Calculated properties

formula	space group	case	functional	remark	result
InGaZnO4 (IGZO)	P2/m, monoclinic	Li at the Zn position adjacent to Hf at the In position, ordered cations, ground-state configuration in each charge state	HSE06	the supercell may bias an open shell's anisotropy; not checked against measurements	ΔEf (q = +1, EF = E_VBM) at a hydrostatic volume change ΔV/V0 = -1.5% -23 meV; ΔEf (q = +1, EF = E_VBM) at a hydrostatic volume change ΔV/V0 = +1.5% 11 meV; formation energy at -2% (001) biaxial strain relative to the unstrained crystal, charge state +1, Fermi level at the valence band maximum -50 meV; formation energy at +2% (001) biaxial strain relative to the unstrained crystal, charge state +1, Fermi level at the valence band maximum 41 meV; change in defect formation energy at -1% strain under uniaxial stress along [100], charge state +1, Fermi level at the VBM 7 meV; change in defect formation energy at +1% strain under uniaxial stress along [100], charge state +1, Fermi level at the VBM -9 meV
wurtzite aluminum nitride	P6_3mc, hexagonal	Co at the Al position, energetically preferred configuration in each charge state	HSE06	not checked against measurements	ΔEf (q = -1, EF = E_VBM) at a hydrostatic volume change ΔV/V0 = -1.5% 83 meV; ΔEf (q = -1, EF = E_VBM) at a hydrostatic volume change ΔV/V0 = +1.5% -83 meV; formation energy at -2% (001) biaxial strain relative to the unstrained crystal, charge state -1, Fermi level at the valence band maximum 335 meV; formation energy at +2% (001) biaxial strain relative to the unstrained crystal, charge state -1, Fermi level at the valence band maximum -371 meV; formation energy at -1% strain under [100] uniaxial stress relative to the unstrained crystal, charge state -1, energetically most favourable orientation, Fermi level at the valence band maximum 65 meV; formation energy at +1% strain under [100] uniaxial stress relative to the unstrained crystal, charge state -1, energetically most favourable orientation, Fermi level at the valence band maximum -68 meV